Crystal & Case & Functional & Remark & Result \\
\hline
polar orthorhombic HfO2 (space group Pca2_1) with 6.25% of the cations replaced by Al and 3.12% of the anions replaced by H & stress-free, one quasi-random Hf30Al2O62H2 cell, single domain, axis 1 the long one and 3 along the polarization as counted from fluorite & r²SCAN & not checked against measurements & elastic constant C11 351 GPa; elastic constant C22 396 GPa; elastic constant C33 386 GPa; elastic constant C23 129 GPa; elastic constant C13 102 GPa; elastic constant C12 135 GPa \\
Pca2₁ Hf0.5Zr0.5O2 with Ga on 6.25% and P on 6.25% of the cation sites & stress-free, one quasi-random Hf14Zr14Ga2P2O64 cell, single domain, axis 1 the long one and 3 along the polarization as counted from fluorite & DFT-LDA & not checked against measurements & elastic constant C11 329 GPa; elastic constant C22 336 GPa; elastic constant C33 343 GPa; elastic constant C23 137 GPa; elastic constant C13 124 GPa; elastic constant C12 133 GPa \\
wurtzite ZnS with Mg on 41.7% of the cation sites & stress-free, one quasi-random Zn28Mg20S48 cell, single domain & GGA-PBEsol & not checked against measurements & elastic constant C11 104 GPa; elastic constant C12 55 GPa; elastic constant C13 46 GPa; elastic constant C33 115 GPa; elastic constant C44 22 GPa \\
polar orthorhombic (Pca21) Hf0.5Zr0.5O2 with Gd on 12.5% of the cation sites and F on 6.25% of the anion sites & stress-free, one quasi-random Hf14Zr14Gd4O60F4 cell, single domain, axis 1 the long one and 3 along the polarization as counted from fluorite & GGA-PBEsol & not checked against measurements & elastic constant C11 351 GPa; elastic constant C22 361 GPa; elastic constant C33 352 GPa; elastic constant C23 128 GPa; elastic constant C13 115 GPa; elastic constant C12 144 GPa \\
zinc- and tin-codoped wurtzite GaN, with 25% and 25% of cation sites occupied, respectively & stress-free, one quasi-random Ga24Zn12Sn12N48 cell, single domain & r²SCAN & not checked against measurements; the gap is narrow, which makes responses unsure & elastic constant C11 289 GPa; elastic constant C12 119 GPa; elastic constant C13 92 GPa; elastic constant C33 316 GPa; elastic constant C44 74 GPa \\
polar Pca2₁ HfO2 containing Ho on 18.8% of cation sites together with compensating O-site vacancies on 4.69% of O sites & stress-free, one quasi-random Hf26Ho6O61 cell, single domain, axis 1 the long one and 3 along the polarization as counted from fluorite & r²SCAN+rVV10 & not checked against measurements; the polar phase is strongly distorted & elastic constant C11 353 GPa; elastic constant C22 409 GPa; elastic constant C33 407 GPa; elastic constant C23 138 GPa; elastic constant C13 120 GPa; elastic constant C12 130 GPa \\
calcium- and germanium-codoped wurtzite GaN, with 12.5% and 12.5% of cation sites occupied, respectively & stress-free, one quasi-random Ga36Ca6Ge6N48 cell, single domain & HSE & not checked against measurements & elastic constant C11 297 GPa; elastic constant C12 124 GPa; elastic constant C13 98 GPa; elastic constant C33 310 GPa; elastic constant C44 82 GPa \\
wurtzite ZnO with Li on 4.17% of the cation sites and compensating vacancies on 2.08% of the O sites & stress-free, one quasi-random Zn46Li2O47 cell, single domain & r²SCAN+rVV10 & not checked against measurements & elastic constant C11 194 GPa; elastic constant C12 123 GPa; elastic constant C13 108 GPa; elastic constant C33 201 GPa; elastic constant C44 34 GPa \\
zinc- and zirconium-codoped wurtzite GaN, with 8.33% and 8.33% of cation sites occupied, respectively & (0001) film at +2% biaxial strain, one quasi-random Ga40Zn4Zr4N48 cell, single domain & r²SCAN+rVV10 & not checked against measurements & elastic constant C11 298 GPa; elastic constant C12 112 GPa; elastic constant C13 99 GPa; elastic constant C33 299 GPa; elastic constant C44 89 GPa \\
Pca2₁ HfO2 with Sc on 12.5% and W on 6.25% of the cation sites & stress-free, one quasi-random Hf26Sc4W2O64 cell, single domain, axis 1 the long one and 3 along the polarization as counted from fluorite & GGA-PBEsol & not checked against measurements & elastic constant C11 334 GPa; elastic constant C22 368 GPa; elastic constant C33 370 GPa; elastic constant C23 119 GPa; elastic constant C13 96 GPa; elastic constant C12 125 GPa \\
wurtzite Al0.67Sc0.33N with substitutional Hf (8.33% of cations) and substitutional C (8.33% of anions) & stress-free, one quasi-random Al28Sc16Hf4C4N44 cell, single domain & r²SCAN+rVV10 & not checked against measurements & elastic constant C11 297 GPa; elastic constant C12 159 GPa; elastic constant C13 134 GPa; elastic constant C33 182 GPa; elastic constant C44 110 GPa \\
wurtzite Al0.67Sc0.33N with Ca on 8.33% of the cation sites and Ti on 8.33% of the cation sites & stress-free, one quasi-random Al24Sc16Ti4Ca4N48 cell, single domain & DFT-LDA & not checked against measurements & elastic constant C11 273 GPa; elastic constant C12 167 GPa; elastic constant C13 141 GPa; elastic constant C33 107 GPa; elastic constant C44 105 GPa \\
Pca2₁ Hf0.5Zr0.5O2 with Sr on 3.12% and Ta on 6.25% of the cation sites & stress-free, one quasi-random Zr15Hf14Ta2SrO64 cell, single domain, axis 1 the long one and 3 along the polarization as counted from fluorite & GGA-PBEsol & not checked against measurements & elastic constant C11 361 GPa; elastic constant C22 374 GPa; elastic constant C33 360 GPa; elastic constant C23 126 GPa; elastic constant C13 112 GPa; elastic constant C12 145 GPa \\
Pca2₁ Hf0.5Zr0.5O2 with Sc on 9.38% and P on 9.38% of the cation sites & stress-free, one quasi-random Hf13Zr13Sc3P3O64 cell, single domain, axis 1 the long one and 3 along the polarization as counted from fluorite & r²SCAN & not checked against measurements & elastic constant C11 270 GPa; elastic constant C22 318 GPa; elastic constant C33 328 GPa; elastic constant C23 142 GPa; elastic constant C13 93 GPa; elastic constant C12 117 GPa \\